gaseous PdF(hfac)⁻, doublet, anion of: fluoro(hexafluoroacetylacetonato)palladium by ωB97X-D3(BJ) → charge on the Pd atom from Hirshfeld population analysis (HPA) 0.40 e, partial charge (Hirshfeld) of the lone F on central Pd -0.60 e, Hirshfeld fragment charge of the 1,1,1,5,5,5-hexafluoropentane-2,4-dionato ligand -0.80 e, Hirshfeld Nα − Nβ for the Pd atom 0.88, Hirshfeld ρs of the terminal F at the central Pd 0.05, hfac Hirshfeld spin 0.07
2H-CdSe (P6₃mc) doped with Al at 6.25% of the Cd sites (1.1×10²¹ Al per cm³), neutral dopants in a periodic supercell, lattice constants fixed at the undoped r2SCAN+rVV10 values, without SOC by TASK on r2SCAN geometries (remark: not checked against measurements) → VBM energy of the doped crystal relative to the pristine VBM, after alignment at the host cores -0.064 eV, spectral weight retained by the valence band edge 82 %, fraction of the valence band edge state on aluminum 0.1 %, CBM energy of the doped crystal relative to the pristine CBM, after alignment at the host cores -0.184 eV, fraction of spectral weight preserved at the conduction band edge 97 %, proportion of the CBM wavefunction residing on Al 3.4 %